First-principles data

Compound	Space group	Case	Theory	Ideal tensile strength (ITS) [GPa]	Critical tensile strain ε$_{c}$ at peak stress [%]
Lu$_{3}$AlO$_{6}$ (lutetium aluminum oxide)	R-3, no. 148	along: 0 0 1	DFT (PBEsol)	26.7	20
beta-Y$_{5}$Mg$_{24}$	-	along: 1 0 0	DFT (PBEsol)	6.4	16